Simulation summary

TiPdIrAu (I-4m2, no. 119) / DFT-PBEsol / D(E) averaged from about 0.2 eV below to about 0.2 eV above EF: 0.472 states/eV per atom / average Fermi velocity: 4.383 10⁵ m/s / modulus of rigidity (Hill average): 88.53 GPa / E_VRH: 235.5 GPa / elastic constant C11: 283.7 GPa / elastic constant C12: 205.6 GPa